Calculated properties

SrRuO3 in I4/mcm, +0.75% biaxial strain in the (001) plane by DFT (PBEsol) -> net moment 0.31 μB per atom [experiment: unstrained SrRuO3 (orthorhombic perovskite, Pnma): saturation moment per atom = 0.28 μB]
trigonal Ta2Cr3CN4 in P3m1 by r2SCAN meta-GGA -> net moment 0.17 μB per atom
CoAg in R-3m by DFT-LDA -> net moment 0.79 μB per atom
trigonal Fe3Co10Pt in P3m1 by DFT (PBEsol) -> net moment 1.66 μB per atom